Simulation summary

HfO₂, neutral Hf vacancy (V_Hf) in a sheet, 36-atom cell; DFT-LDA; total spin magnetic moment of the cell 4 Bohr magnetons; largest local magnetic moment (spin contribution) 0.405 Bohr magnetons
Mg2GeSiO6 (space group R3), neutral O vacancy (site 2 of 2), 40-atom cell, from the pure elements; PBE+D3(BJ) (remark: doubtful: it includes the strain energy of another functional's geometry); E_form 5.94 eV
trigonal InGa₅N₆ (space group P3m1), neutral Ga vacancy (V_Ga) (site 2 of 5), 36-atom cell; r²SCAN; computed widest band gap in the vicinity of the Fermi level 1.476 eV; computed gap between the highest occupied and lowest unoccupied levels 0.000 eV
rhombohedral ordered HgSe₀.₅Te₀.₅(11-20) (space group R3m), 6.7 Å film; PBE+D3; conduction band minimum below the vacuum level 3.82 eV
hexagonal Ce₂O₃(0001), 5.9 Å film; GGA-PBEsol (remark: doubtful); density of electronic states g(E) within roughly 0.2 eV on either side of the Fermi level 1.967 states/eV per atom
orthorhombic ReCoB(100) (space group Pnma), 11.1 Å film; GGA-PBEsol; ⟨d_NN⟩ 2.128 Å; film thickness measured between the outermost atomic centers 10.46 Å; minimum nearest-neighbour distance 1.974 Å
tetragonal Ta₂W (space group P4/mmm), neutral antisite W on the Ta sublattice (W_Ta) (next to 8 Ta), 24-atom cell; r²SCAN; density of electronic states g(E) within roughly 0.4 eV on either side of the Fermi level 0.842 states/eV per atom
monoclinic MgSnO₂ (space group P2₁/m); MACE-MPA-0 (machine-learned potential); mean atomic volume 16.6 Å³ per atom